Simulation summary

PBEsol on r²SCAN+rVV10 geometries gives substitutional nitrogen at the O site in the 180° polarization domain wall lying on (010) in Pca2_1 Hf0.5Zr0.5O2 (with the tetragonal pattern kept and the polar layers in register, cations ordered in planes that alternate along c, at +1% biaxial strain across the polar axis, charge -1, defect at (0.25, 0.75, 0.25) of the non-polar parent's cell, 3-fold O site, one defect per 53 Å² of wall) (remark: not checked against measurements; the wall slides freely from some places; the wall is held partway through a step, so it depends on the defects' spacing; uncorrected for its images' field, which can attract the wall) an Eb to the domain wall (positive if attractive) of 0.160 eV. dielectric-dependent range-separated hybrid r²SCAN predicts that substitutional Br on the P site in freestanding single-layer black phosphorus has a favored charge state with the Fermi energy at the gap centre of 0.00 e, a largest stable q (signed) of 0.00 e and a q_min (stable charge states) of -1 e. LAK ΔSCF on r²SCAN geometries predicts that a Ga atom (neighbours O at 1.88, 1.88, 1.93, 1.99 and 2.02 Å; nearest metal Ga at 2.86 Å) in amorphous InGaZnO4 (cooled at 270 K/ps) (defect-free, quenched sample 4) (remark: not checked against measurements; a learned potential made the glass) has a Ga 2p XPS binding energy shift vs. the mean over Ga atoms in the defect-free film of 0.27 eV. r²SCAN molecular dynamics predicts that the recoil ejection of N from the surface of bare TiN(100) slab (outermost N atom with 5 N-Ti bonds to the surface, 9.635 eV recoil along the outward surface normal, 0.71 nm² cell, 0 K, single trajectory) has a F_restoring on N at t = 4.76 fs of 3.16 eV/Å, a F_restoring on N at t = 9.96 fs of 4.24 eV/Å, a F_restoring on N at t = 14.99 fs of 4.71 eV/Å, a F_restoring on N at t = 22.7 fs of 3.15 eV/Å, a F_restoring on N at t = 33.5 fs of 1.64 eV/Å and a F_restoring on N at t = 45.77 fs of 0.55 eV/Å. a collision-limit estimate on ωB97M-V//PBE0-D3(BJ) gives the gas-phase reaction Ag(dmamp) → Ag + dmamp (dmamp: 1-dimethylamino-2-methyl-2-propoxo) (remark: not checked against measurements) a log10(k∞,max/s⁻¹) at 200 °C of -7.7, a log10(k∞,max/s⁻¹) at 300 °C of -3.4 and a log10(k∞,max/s⁻¹) at 400 °C of -0.3. r²SCAN-D4/SMD//B3LYP-D4 with no outer waters gives [Co(C2H3N3)(H2O)5]²⁺ + C2H3N3 ⇌ [Co(C2H3N3)2(H2O)4]²⁺ + H2O in water (ligand, in any protonation state: 1,2,4-triazole) (remark: the same calculation in ωB97M-V/SMD missed its lab check; the method's mean absolute error on like measurements is 8.8 log units) a binding constant expressed as log10 K at 25 °C of -0.4. HISS predicts that O vacancy near the amorphous HfO2/amorphous In3GaZn2O8 interface (2.9 Å into the amorphous In3GaZn2O8 from interface 1, total charge 0, reaction: the O vacancy + H2 → 2 H on its cations) (remark: one path at one site in one model; not checked against measurements) has an activation energy of the reverse reaction of 1.43 eV. r2SCAN meta-GGA predicts that cubic PtAl2 (space group Fm-3m) (C1 (fluorite) structure, fully relaxed tensile deformation in the [111] direction) (remark: past the first instability in r2SCAN) has an effective elastic modulus of the slowest sound wave at tensile strain ε = 17.5% of 1.5 GPa and an effective elastic modulus of the slowest sound wave at tensile strain ε = 27.5% of -9.5 GPa. r²SCAN + harmonic transition-state theory gives interstitial N (N_i) diffusion in cubic Ir (space group Fm-3m) (NH3 and H2 partial pressures of 1 bar each, dilute-solution approximation, compound formation neglected) (remark: this method missed its lab check on diffusivities) a log₁₀ of the permeability Φ (atoms m⁻¹ s⁻¹) at 100 °C of -55.7, a log₁₀ of the permeability Φ (atoms m⁻¹ s⁻¹) at 400 °C of -20.2 and a log₁₀ of the permeability Φ (atoms m⁻¹ s⁻¹) at 800 °C of -3.6. r²SCAN on r²SCAN+rVV10 geometries gives a free-standing (010) slab of monoclinic (P21/c) ZrO2 with 6 cation layers (1 O replaced by NH on each surface per 27 Å² cell) (remark: not checked against measurements; sensitive to the arrangement of H) an unsigned vacuum potential jump ΔV_vac between opposite faces of 0.00 eV. r²SCAN-D4/SMD//B3LYP-D4 with no outer waters gives the binding of HF to [MoOF4(HF)] in water to give [MoF6(H2O)] (remark: not checked against measurements, and ωB97M-V/SMD's mean absolute error on binding constants is 8.1 log units) a log K at 25 °C of -11.2. B2GP-PLYP-D3(BJ)//ωB97X-D3(BJ) predicts that gaseous NbI2⁻ (quintet, anion of: niobium diiodide) (remark: the singlet is spin-contaminated, so the true gap may differ much) has a quintet-to-singlet electronic energy change of 0.65 eV. ωB97X-D3(BJ) predicts that gaseous CF2ClI (name: chlorodifluoroiodomethane) has a smallest F–C–I bond angle of 109 ° and a max. bond angle F-C-I of 110 °. r²SCAN+rVV10 gives the band of the symmetric Ge-Si stretch of Si bonded to two Cl and two Ge (mixed with the symmetric Si-Cl stretch of Cl bonded to Si; motion of the slab's own bonds; one mode per cell) at the reacting site after the step SiCl2(g) → SiCl2* (at the two atoms of one dimer (bare Ge and bare Ge)) on otherwise H-covered Si(001)-2×1 (2.4 nm² cell) (remark: the product may have lower forms; less sure, as it couples to atoms that were held) a portion of the band attributable to the stated motion of 47 %. ωB97M-V without VV10//ωB97X-D3(BJ) gives gaseous HfCl3(OSiMe3) (name: trichloro(trimethylsiloxo)hafnium) (remark: not checked against measurements) an isotropic static electronic polarizability of 21.5 Å3. RPBE on rescaled r²SCAN geometries gives a free-standing 0.74 nm thick (111) film of NiAl (space group Pm-3m) (9 atomic layers, both faces Al-terminated, with 7.1 Cl atoms/nm² adsorbed in an ordered layer on the top face, 300 K, current along [10-1]) (remark: not checked against measurements) a ballistic electrical conductance per unit width with a rigid -0.2 eV shift of the Fermi level of 7.12 G₀/nm, a ballistic electrical conductance per unit width with a rigid -0.1 eV shift of the Fermi level of 7.94 G₀/nm, a ballistic electrical conductance per unit width with a rigid +0.1 eV shift of the Fermi level of 10.1 G₀/nm and a ballistic electrical conductance per unit width with a rigid +0.2 eV shift of the Fermi level of 10.2 G₀/nm. harmonic transition-state theory on rev-vdW-DF2 predicts that *TiBr4 + *H → *TiBr3 + *HBr over Si-terminated TiSi(210) (cell axes b < c < a) (remark: this method missed its lab check on barriers; the barrier may be too low, as DFT didn't follow the whole path) has a log10 k_fwd (s⁻¹ per site, unit coverages) at 200 °C of -5.8, a log10 k_fwd (s⁻¹ per site, unit coverages) at 300 °C of -2.5, a log10 k_fwd (s⁻¹ per site, unit coverages) at 400 °C of -0.1 and a log10 of the reverse rate coefficient in s⁻¹ per surface site at 300 °C, for unit coverages of the reacting species of 5.4. r²SCAN + Boltzmann transport with a constant relaxation time gives Ni4B3 (space group C2/c) (r2SCAN structure, axes b < a < c) (remark: this method missed its lab check on Hall coefficients for a constant mean free path; a component's sign depends on the scattering that is assumed) a direction-averaged initial slope dρ_H/dB of the ordinary Hall resistivity at 295 K (negative if electron-like) of 0.664 ×10⁻¹⁰ m³/C. scalar-relativistic r²SCAN gives an isolated neutral Al–Kr atom pair (lowest state found, head-on (180° c.m. scattering), c.m. energies) (remark: not checked against measurements) a r_min(E = 1000 eV) of 0.4962 Å and a r_min(E = 3000 eV) of 0.3238 Å. r²SCAN+rVV10 gives the reaction H2 → H* + H* (with one H going to the surface's N) on bare tetragonal W2N(001), of the β-Mo2N type (1.46 nm² periodic slab model) (remark: this method missed its lab check on barriers; the slab has a lower form) an ETS relative to the separated reactants of 0.46 eV. HSE06-D3(BJ)//r²SCAN+rVV10 predicts that the reaction aniline → NHPh* + H* (by N-H scission, opening one of the surface's Si-O bonds) on α-cristobalite SiO2(101) at a coverage of 4.9 Cl nm⁻² (1.63 nm² periodic slab model) (remark: r2SCAN+rVV10 missed its lab check on barriers) has an activation energy Ea referenced to the adsorbed state of 1.77 eV and an ETS relative to the separated reactants of 1.30 eV. DFT-LDA predicts that polar o-HfO2 with 6.25% of the cations replaced by Er and 1.56% of the O sites left vacant as compensation ((001) film, -2% epitaxial strain, one Hf30Er2O63 SQS supercell) (remark: not checked against measurements) has an a of 5.089 Å, a lattice constant b of 4.891 Å and a unit-cell dimension along the c axis of 5.098 Å. DFT (PBEsol) predicts that H_i defect in an MIM stack, Mo(110)/a-Al2O3/Mo(110) (in the electrode, 2.7 Å from interface 1, 8.9×10¹³ cm⁻²) (remark: one site in one model) has a net atomic charge of H from Bader analysis of -0.49 e. r²SCAN on PBEsol geometries gives randomly placed interstitial B atoms in Rh (space group Fm-3m) (2.9 per 100 lattice sites) an approximate relative contribution of rhodium to the PDOS at EF of 100 % and an approximate relative contribution of boron to the PDOS at EF of 0.0 %.